First-principles data

Q: What does MACE-MPA-0 (machine-learned potential) give for SrCaY4Ag4Au2 (Imm2)?
A: The compression modulus is 50 GPa.

Q: What does DFT (PBEsol) give for VCoSi (P6̄2m)?
A: The compression modulus is 228 GPa.

Q: What does rVV10 give for ZrMoSe₃Te (P3m1)?
A: The compression modulus is 42 GPa.

Q: What does DFT (LDA) give for MgScPtRh (F4̄3m)?
A: The compression modulus is 158 GPa.

Task: estimate the DFT (PBEsol) result for HfCo₂Au (P4/mmm).
Answer: compression modulus 208 GPa

Task: estimate the rVV10 result for Sn2ZrS3Te3 (P3m1).
Answer: compression modulus 30 GPa

Task: estimate the PET-OMAD-S (machine-learned potential) result for BaScAl (I4/mmm).
Answer: compression modulus 31 GPa

Q: What does DFT (r2SCAN) give for HfPdSi (C2/m)?
A: The compression modulus is 181 GPa.

Q: What does SevenNet-0 (machine-learned potential) give for Cs₃FCl₂ (P3̄m1)?
A: The compression modulus is 15 GPa.

Task: estimate the DFT (PBEsol) result for Ca₂LaTaO₆ (R3̄).
Answer: compression modulus 133 GPa

Q: What does DFT (PBEsol) give for Gd₃RbTl₂S₆ (C2/m)?
A: The compression modulus is 48 GPa.

Task: estimate the DFT (PBEsol) result for Cd2Hg2SeTe3 (Pmm2).
Answer: compression modulus 44 GPa